Computed values

mBEEF gives Hg7S5SeTe (No. 160) (remark: doubtful: it includes the strain energy of another functional's geometry) a formation energy per atom of 0.08 eV atom⁻¹.

MS2 gives barium indium rhodium oxide (Ba2InRh3O8) (No. 160) (remark: doubtful: it includes the strain energy of another functional's geometry) a formation energy per atom of -1.51 eV atom⁻¹.

DFT-LDA predicts that Hg4SSe2Te (No. 123) (remark: doubtful: it includes the strain energy of another functional's geometry) has a formation energy per atom of -0.11 eV atom⁻¹.

PET-OMat-S+D3(BJ) (machine-learned potential) gives Ca2PtSe (R-3m) a formation energy per atom of -1.31 eV atom⁻¹.

PBEsol+SOC predicts that francium palladium hydride (FrPdH2) (No. 63) (remark: doubtful: it includes the strain energy of another functional's geometry) has a formation energy per atom of -0.28 eV atom⁻¹.

DFT (r2SCAN) gives Bi2InO4Br (No. 123) a formation energy per atom of -1.47 eV atom⁻¹.

PET-OMAD-S (machine-learned potential) predicts that stannite CdAg2GeSe4 has a formation energy per atom of -0.26 eV atom⁻¹.

DFT (PBEsol) gives yttrium gold telluride (YAuTe2) (No. 166) a formation energy per atom of -0.72 eV atom⁻¹.

SevenNet-0 (machine-learned potential) predicts that neodymium nickel silicide (NdNiSi3) (No. 107) has a formation energy per atom of -0.69 eV atom⁻¹.

DFT (r2SCAN) predicts that NaAgSe (Cmme) (remark: doubtful: it relaxed to a cell whose proportions differ from the given one's by over 8%) has a formation energy per atom of -0.68 eV atom⁻¹.

PET-MAD-S 1.6 (machine-learned potential) predicts that Ba2SrAu (P4/mmm) has a formation energy per atom of -0.42 eV atom⁻¹.

DFT (PBEsol) gives Al4Ga (I4/m) a formation energy per atom of 0.01 eV atom⁻¹.

OFR2 predicts that SrCaLaTaO6 (Cm) has a formation energy per atom of -3.19 eV atom⁻¹.

TM predicts that zinc cadmium mercury oxide (ZnCdHgO3) (No. 1) (remark: doubtful: it includes the strain energy of another functional's geometry) has a formation energy per atom of -0.88 eV atom⁻¹.

MACE-MPA-0 (machine-learned potential) predicts that PdIn2 (Fm-3m) has a formation energy per atom of -0.40 eV atom⁻¹.

optB88-vdW predicts that aluminum gallium arsenide (Al3Ga2As5) (No. 160) (remark: doubtful: it includes the strain energy of another functional's geometry) has a formation energy per atom of -0.47 eV atom⁻¹.

PET-OMat-S (machine-learned potential) predicts that B2 FeV has a formation energy per atom of -0.13 eV atom⁻¹.

DFT (PBEsol) predicts that the Sc-Zr-Rh compound ScZrRh2 (No. 123) has a formation energy per atom of -0.88 eV atom⁻¹.

DFT (PBEsol) predicts that TiCu2Ga (F-43m) has a formation energy per atom of -0.22 eV atom⁻¹.

DFT (r2SCAN) gives Y3CuZn3Si2 (P-62m) a formation energy per atom of -0.63 eV atom⁻¹.

hybrid DFT (HSE06) predicts that ScHfIrRh (F-43m) has a formation energy per atom of -1.16 eV atom⁻¹.

DFT (r2SCAN) predicts that InGaRbCsO4 (No. 10) has a formation energy per atom of -1.65 eV atom⁻¹.

r2SCAN+rVV10 gives nickel bismuth telluride (Ni5BiTe2) (No. 139) a formation energy per atom of -0.03 eV atom⁻¹.

DFT (r2SCAN) gives titanium cobalt germanide (TiCoGe) (No. 194) (remark: doubtful: a missing or small moment may come from starting with too little spin, or none) a formation energy per atom of -0.48 eV atom⁻¹.